r²SCAN+rVV10 gives a surface N atom (bonded to 4 Ta, and to Zr of the adsorbate; 0.2 Å above the adsorbate-free surface's top heavy atom) beside intact adsorbed Zr(NEtMe)4 on clean cubic TaN(100) in a distorted geometry (coverage 0.65 per nm²) (remark: the thin slab distorts; the surface is metastable, as it has a lower form) a min. N-Ta bond distance of 2.10 Å, a largest bonded N–Ta distance of 2.43 Å and a N–Zr bond length to the adsorbate of 2.09 Å.